First-principles data

We ran HSE on Cs2CdNiF6 (space group Fm-3m) and found that its computed direct band gap is 5.63 eV.
When CH2HgN5 (space group P21/c) is calculated with r2SCAN+rVV10, the single-crystal elastic constant C11 is 55.7 GPa, the single-crystal elastic constant C12 is 33.7 GPa, the single-crystal elastic constant C13 is 33.1 GPa, the single-crystal elastic constant C22 is 53.1 GPa, the single-crystal elastic constant C23 is 22.1 GPa and the single-crystal elastic constant C33 is 31.6 GPa.
When LaAs2P (space group Pm) is calculated with r²SCAN, the single-crystal elastic constant C46 is -3.0 GPa.
We ran r²SCAN on Ba3PuNb2O9 (space group P-3m1) and found that its computed band gap including spin-orbit coupling is 0.00 eV.
When C21H14O2S (space group P21) is calculated with r2SCAN+rVV10, the E(VB) − E(VB−1) is 0.00 eV.
We ran r²SCAN on ScNi9Al2 (space group P4/mmm) and found that its Bader volume averaged over Sc sites is 9.1 Å³, its Bader volume averaged over Ni sites is 13.1 Å³ and its Bader volume averaged over Al sites is 5.1 Å³.
When Fe2Co (space group P21/m) is calculated with r²SCAN, the Co local moment is 2.03 μB.
We ran r2SCAN+SOC on Ba3Ta2O8 (space group R-3m) and found that its r²SCAN energy gap with spin-orbit interaction is 5.21 eV.
We ran r2SCAN+rVV10 on USbSe (space group P4/nmm) and found that its reflectivity for light of wavelength 450 nm is 35 %, its reflectivity for light of wavelength 550 nm is 29 %, its reflectivity for light of wavelength 633 nm is 39 % and its reflectivity for light of wavelength 650 nm is 43 %.
We ran r²SCAN on Sc6IrSn2 (space group P-62m) and found that its mean atoms-in-molecules (AIM) charge on Sc is 1.39 e, its mean atoms-in-molecules (AIM) charge on Ir is -3.72 e and its mean atoms-in-molecules (AIM) charge on Sn is -2.32 e.
When Fr2Cr3Se6 (space group C2/m) is calculated with r2SCAN+rVV10, the minimum Cr–Se interatomic distance is 2.54 Å and the minimum Fr–Se interatomic distance is 3.58 Å.
When TaWC (space group P3m1) is calculated with r²SCAN, the average interband dielectric loss factor ε″ over the 800–2500 nm band is 25.
We ran r²SCAN on La6RuIrPt2 (space group R3) and found that its G is 17.2 GPa, its Young modulus is 46.1 GPa, its Poisson coefficient is 0.34, its mass per unit volume is 8.20 g/cc, its modulus of hydrostatic compression is 47.0 GPa and its A^U is 0.18.
When Zn5In (space group P4/mmm) is calculated with r²SCAN, the plasma frequency ω_p is 9.86 eV, the √⟨v_F²⟩ is 14.7 ×10⁵ m/s, the electrical resistivity times electron MFP is 7.85 ×10⁻¹⁶ Ω m², the ω_p,min is 9.25 eV, the largest principal value of ω_p is 10.15 eV and the ρλ along the most favorable axis is 7.59 ×10⁻¹⁶ Ω m².
When PmBr2Cl (space group Cmcm) is calculated with r2SCAN+rVV10 (remark: 4f levels left out), the energy above hull (E_hull) is 10 meV per atom and the mass per unit volume is 4.99 g/cc.
We ran r2SCAN+rVV10 on NaLaSe2 (space group R-3m) and found that its dE_g/dP is -69.6 meV/GPa, its computed volumetric deformation potential of the energy gap is 2.58 eV, its computed slope of the minimum direct gap vs. ln(V/V_0) is 2.12 eV and its modulus of hydrostatic compression is 37.0 GPa.
We ran r²SCAN on Mn2Co3Zn3 (space group Pmmm) (remark: metallic, and in good metals electrons carry most of the heat) and found that its bulk modulus divided by modulus of rigidity is 2.24, its longitudinal speed of sound is 5.30 km s⁻¹, its transverse speed of sound is 2.80 km s⁻¹, its average acoustic velocity is 3.13 km s⁻¹, its Debye temperature is 403 K and its minimum lattice contribution to the thermal conductivity is 1.1 W m-1 K-1.
When K2GeTe4 (space group P21/c) is calculated with r2SCAN+rVV10, the E(VB) − E(VB−1) is 0.00 eV.
We ran r2SCAN+rVV10 on C6H8N10S2Zn (space group P-1) and found that its CB effective mass m_e* at 14° from the a* direction is 4.2 m₀, its electron m* at 16° relative to [011] is 9.3 m₀ and its electron m* at 20° relative to [01−1] is 26 m₀.
When KMn3AlO8 (space group Cm) is calculated with r2SCAN+U shifted to the HSE06 gap, the direct absorption onset at α = 1 μm⁻¹ is 3.33 eV, the computed absorption onset energy minus bandgap is 0.02 eV, the direct absorption onset at α = 10 μm⁻¹ is 3.71 eV, the optical absorption coefficient for vertical transitions at a wavelength of 589 nm is 0.00 per μm and the ideal solar cell efficiency η (thickness L = 0.5 μm, direct absorption) is 1.9 %.
We ran r²SCAN on La6Cu5Au (space group Immm) and found that its V/N is 24.8 Å³ per atom.
When Nb6MnSn (space group Pm-3) is calculated with r²SCAN, the V/N is 17.9 Å³ per atom.
We ran r2SCAN+rVV10 on C18H32N4O4 (space group P-1) and found that its energy above hull (E_hull) is 81 meV per atom, its cohesive energy is 4.52 eV/atom and its mass per unit volume is 1.26 g/cc.
We ran r²SCAN on Ti3ON3 (space group I-43m) and found that its abs(C_Q) for O is 0.684 MHz, its highest NQR transition frequency for O is 0.205 MHz, its electric field gradient (EFG) V_zz at nitrogen nuclei is -1.13 ×10²¹ V/m², its EFG asymmetry parameter η at the N site is 0.03, its abs(C_Q) for N is 0.558 MHz and its highest NQR transition frequency for N is 0.423 MHz.
When Ba2ThS6 (space group P42/nmc) is calculated with r2SCAN+rVV10, the abs(C_Q) for Th is 645 MHz and the highest NQR transition frequency for Th is 193 MHz.
We ran r²SCAN on BaPd (space group Pnma) and found that its α_s (opaque sample) is 52 %, its fraction of daylight transmitted by a 10-nm-thick film is 37 %, its width of the hyperbolic region is 0.00 eV and its average interband dielectric loss factor ε″ over the 800–2500 nm band is 27.
When Sr2RhIrO8 (space group P-1) is calculated with r²SCAN, the magnitude of the Rh spin magnetic moment with spin-orbit coupling is 0.81 μB.
When digallium tritelluride (space group P21/c) is calculated with r2SCAN+rVV10, the effective electron mass at 11° to the c direction is 0.86 m₀, the CB effective mass m_e* at 11° from the a* direction is 0.92 m₀ and the electron effective mass m_e* along the b direction is 1.5 m₀. As measured, Ga2Te3 (α, cubic, F-43m) has an electron mass of 0.39 m_e.
We ran r²SCAN on SmNiGa (space group Pnma) and found that its number of electrons in occupied 5d states per Sm atom is 2.3, its E_F-referenced center of mass of the occupied Sm 5d partial DOS is -2.36 eV, its number of electrons in occupied 3d states per Ni atom is 8.8, its E_F-referenced center of mass of the occupied Ni 3d partial DOS is -1.84 eV, its number of electrons in occupied 4s states per Ga atom is 1.2 and its E_F-referenced center of mass of the occupied Ga 4s partial DOS is -6.61 eV.
When La4BiTe2S (space group P2/m) is calculated with r2SCAN+rVV10, the plasma frequency ω_p is 2.72 eV, the √⟨v_F²⟩ is 4.30 ×10⁵ m/s, the electrical resistivity times electron MFP is 30.3 ×10⁻¹⁶ Ω m², the ω_p,min is 2.36 eV, the largest principal value of ω_p is 2.91 eV and the ρλ along the most favorable axis is 26.5 ×10⁻¹⁶ Ω m².
When RbNdMnTe3 (space group Cmcm) is calculated with r2SCAN+rVV10, the formation enthalpy is -1.31 eV/atom.
We ran r²SCAN on BaPtZnSn2 (space group P4/nmm) and found that its free-carrier plasma energy without interband screening is 4.69 eV, its minimum unscreened ħω_p over polarizations is 3.40 eV, its lowest plasmon energy is 11.73 eV, its plasmonic quality factor −ε_1/ε_2 at 633 nm is 0.20, its α_s (opaque sample) is 43 % and its fraction of daylight transmitted by a 10-nm-thick film is 33 %.